AlB2-type TaB2 (P6/mmm, #191) was studied in HSE06, where its N(E) within ~0.4 eV of E_F equals 0.268 states/eV per atom.
CuPdLaCa (F-43m, #216) was studied in HSE06, where its N(E) within ~0.4 eV of E_F equals 0.528 states/eV per atom.
Neutral gallium on the tin site (GaSn) (4-fold site) in Sn3GaCu4Sr2 (P-4m2, #115) (calculated in a cell of 30 atoms) was studied in r2SCAN, where its N(E) within ~0.4 eV of E_F equals 0.406 states/eV per atom.
CoMg13 (C2/m, #12) was studied in LDA, where its N(E) within ~0.4 eV of E_F equals 0.413 states/eV per atom.
Within r2SCAN, ordered In1.5Al2.5N3P (P3m1, #156) is found to have a N(E) within ~0.4 eV of E_F of 0.053 states/eV per atom.
Within PBEsol, neutral hydrogen in an interstitial position (H_{i}) in WB4 (P6_3/mmc, #194) (calculated in a cell of 40 atoms) is found to have a N(E) within ~0.4 eV of E_F of 0.097 states/eV per atom.
Within r2SCAN+rVV10, CuHf3 (P4/mmm, #123) is found to have a N(E) within ~0.4 eV of E_F of 0.863 states/eV per atom.
P2Te3 (C2/m, #12) was studied in vdW-DF3-opt1, where its N(E) within ~0.4 eV of E_F equals 0.242 states/eV per atom.
Within OFR2, Hf2Pt9Zn (P4/mmm) is found to have a N(E) within ~0.4 eV of E_F of 0.525 states/eV per atom.
Within HISS, an antimony dopant on a sulfur site (SbS) (next to 2 Ta and 1 Zr) in ZrTaS4 (P2/m, #10) (substitution level 1/16) (remark: doubtful: the average over energy may be far from the value at the Fermi level itself, and can even change the other way) is found to have a N(E) within ~0.4 eV of E_F of 0.226 states/eV per atom.
W2HfC2 (R-3m, #166) was studied in MS2, where its N(E) within ~0.4 eV of E_F equals 0.419 states/eV per atom.
A lithium dopant on a zinc site (LiZn) in ZnRh3 (I4/mmm, #139) (substitution level 1/8) was studied in HSE06, where its N(E) within ~0.4 eV of E_F equals 0.575 states/eV per atom.